Simulation summary

Task: estimate the HSE06 result for sodium diselenide (NaSe) (P1̄, triclinic).
Answer: volume 29 Å³/atom

Q: What does MACE-MPA-0 (machine-learned potential) give for LiSc₂AuO₂Te₂ (P4̄m2, tetragonal)?
A: The volume is 18 Å³/atom.

Q: What does r2SCAN give for Na₂Be₂AsP (C2/m, monoclinic)?
A: The volume is 18 Å³/atom.

Q: What does r2SCAN give for La3Zn2 (I4/mmm)?
A: The volume is 29 Å³/atom.